Simulation summary

CrPd5Bi (P4/mmm) by DFT (r2SCAN) => electrons per atom (filled shells, Bi 6p) 3.1, band centre from the Fermi level (filled shells, Bi 6p) -3.74 eV
K2CdBiH (P21/m) by r²SCAN+rVV10 => electrons per atom (filled shells, K 3p) 6.0, band centre from the valence band top (filled shells, K 3p) -14.92 eV, electrons per atom (filled shells, Cd 4d) 10, band centre from the valence band top (filled shells, Cd 4d) -8.68 eV, electrons per atom (filled shells, Bi 6s) 1.8, band centre from the valence band top (filled shells, Bi 6s) -10.09 eV
Tl2Bi8S13 (C2/m) by r²SCAN+rVV10 => electrons per atom (filled shells, Tl 6s) 1.9, band centre from the valence band top (filled shells, Tl 6s) -4.14 eV, electrons per atom (filled shells, Tl 6p) 0.9, electrons per atom (filled shells, Bi 6s) 2.0, band centre from the valence band top (filled shells, Bi 6s) -10.03 eV, electrons per atom (filled shells, Bi 6p) 2.2
NiBO3 (R-3c) by r²SCAN+U => electrons per atom (filled shells, Ni 3d) 8.1, band centre from the Fermi level (filled shells, Ni 3d) -3.28 eV, electrons per atom (filled shells, B 2p) 1.0, band centre from the Fermi level (filled shells, B 2p) -5.14 eV, electrons per atom (filled shells, O 2p) 4.9, band centre from the Fermi level (filled shells, O 2p) -3.65 eV
FeGa2Al6 (P-62m) by DFT (r2SCAN) => electrons per atom (filled shells, Al 3p) 2.0, band centre from the Fermi level (filled shells, Al 3p) -4.49 eV
La3Zn4In7 (C2/m) by DFT (r2SCAN) => electrons per atom (filled shells, In 5s) 1.2, band centre from the Fermi level (filled shells, In 5s) -5.71 eV, electrons per atom (filled shells, In 5p) 2.4, band centre from the Fermi level (filled shells, In 5p) -2.78 eV
Hf2CuZn (Amm2) by DFT (r2SCAN) => electrons per atom (filled shells, Hf 5d) 3.3, band centre from the Fermi level (filled shells, Hf 5d) -1.80 eV, electrons per atom (filled shells, Cu 3d) 9.6, band centre from the Fermi level (filled shells, Cu 3d) -3.52 eV, electrons per atom (filled shells, Zn 3d) 9.9, band centre from the Fermi level (filled shells, Zn 3d) -7.37 eV
HgSbP (P3m1) by r²SCAN+rVV10 => electrons per atom (filled shells, P 3p) 3.7, band centre from the Fermi level (filled shells, P 3p) -3.89 eV